PBEsol on HSE06 geometries predicts that a substitutional sulfur impurity at the nitrogen site paired with a substitutional calcium impurity at the aluminum site in 2H-AlN (charge +1, spin 1/2, about Cs symmetry, nucleus: Al with 4 N at 1.87 to 1.90 Å, 4.51 Å from the atom with the most spin, mean of 2 alike) (remark: the isotropic part lacks core polarization) has an a_iso(²⁷Al) of -0.09 MHz and a ²⁷Al anisotropic hyperfine constant b (A∥ = a + 2b) of 1.84 MHz.